| Compound | Symmetry | Case | Theory | Reflectance at 589 nm [%] | Optical constant n at 589 nm | Im(ñ) at 589 nm | Optical constant n at 193 nm | Im(ñ) at 193 nm |
|---|---|---|---|---|---|---|---|---|
| rhombohedral Tl2Ni3Se2 | R-3m, #166 | - | MS-PBEl | 43.18 | 3.128 | 2.232 | 1.419 | 2.232 |
| monoclinic AlBPSb | Pm, #6 | under biaxial strain of -1% in the (001) plane | PBEsol | 38.26 | 4.098 | 0.749 | 1.212 | 2.746 |